Simulation summary

Compound & Case & Theory & Remark & Result \\
\hline
an O vacancy with added 2 H near the interface of amorphous SiO2 on amorphous InGaZnO4 (model 2) & 1.8 Å into the amorphous SiO2 from interface 2 & DFT-r2SCAN & one site in one model; a metastable level in HSE06; the same calculation in HSE06 missed its lab check & (+1/0) charge transition level above the VBM of amorphous InGaZnO$_4$ 0.83 eV \\
interstitial O near the interface of amorphous Al2O3 on amorphous InGaZnO4 & 2.3 Å into the amorphous InGaZnO4 from interface 1, bonded to 2 O at charge +2, bonded to 2 Ga + 1 Zn at charge -2 & HISS & one site in one model; a metastable level in HSE06; includes a wider rearrangement of the stack; the defect moves or rebonds away from this site; not converged with the cell's size; the same calculation in HSE06 missed its lab check & (-1/-2) charge transition level above the VBM of amorphous InGaZnO$_4$ 1.85 eV \\